First-principles data

When VOI (P2/c) is calculated with optB88-vdW, the net magnetic moment is 0.00 μB per atom. When the Co-Rh-Al compound CoRhAl6 (R3m) is calculated with SevenNet-0 (machine-learned potential), the bulk modulus is 93 GPa. We ran BLYP on Zr3ReAl3Si2 (P-62m) and found that its formation energy is -0.53 eV per atom. We ran HSE06 on Mg2Hg3Te5 (I-4m2) and found that its computed band gap is 1.11 eV.